Simulation summary

aqueous GeF3-SnH3 + OH⁻ reaction (Ge–Sn cleavage, GeSn cluster model), 3 added explicit waters, c(etchant) = 1 mol/L, along the associative path; ωB97M-V/SMD//B3LYP-D4 (remark: this method missed its lab check); Gibbs energy of the fourth transition state relative to the separated reactants (H transfer, 25 °C): 48.3 kJ/mol; Gibbs energy of the product complex relative to the separated reactants (25 °C): -53.1 kJ/mol